Simulation summary

Q: What does r²SCAN+rVV10 give for trigonal CrHfO₇Ti [P3̄, no. 147]?
A: The density is 5.10 g/cm³, the energy above competing phases is 29 meV/atom and the cohesive energy is 6.35 eV/atom.

Task: estimate the r²SCAN+U result for PrEuTiO4 [P4/nmm].
Answer: density 5.26 g/cm³, energy above competing phases 238 meV/atom and states at Fermi level 0.82 per eV per atom

Task: estimate the r²SCAN result for triclinic CuIn₂O₄W [P1̄, no. 2].
Answer: density 8.11 g/cm³, energy above competing phases 76 meV/atom, cohesive energy 5.01 eV/atom and states at Fermi level 0.09 per eV per atom

Task: estimate the r²SCAN+rVV10 result for BeGa2Te2 [P-3m1].
Answer: density 5.37 g/cm³, energy above competing phases 53 meV/atom, cohesive energy 3.29 eV/atom and states at Fermi level 0.07 per eV per atom

Task: estimate the r²SCAN+U result for triclinic CoCuInO₄ [P1, no. 1].
Answer: density 6.22 g/cm³ and states at Fermi level 0.261 per eV per atom

Task: estimate the r²SCAN result for monoclinic O₅Sc₂Zr [P2₁/c, no. 14].
Answer: density 4.02 g/cm³, energy above competing phases 20 meV/atom and cohesive energy 7.29 eV/atom

Q: What does r²SCAN+rVV10 give for trigonal Ga₂Se (gallium(I) selenide) [P3̄m1, no. 164]?
A: The density is 5.94 g/cm³, the energy above competing phases is 212 meV/atom, the cohesive energy is 3.16 eV/atom and the states at Fermi level is 0.28 per eV per atom.
Measurements on Ga2Se (phase not stated) find a density of 5.02 g/cm³.

Q: What does r²SCAN+rVV10 give for Mo5NiP2 [P1] (no spin)?
A: The density is 9.10 g/cm³, the cohesive energy is 5.59 eV/atom and the states at Fermi level is 0.65 per eV per atom.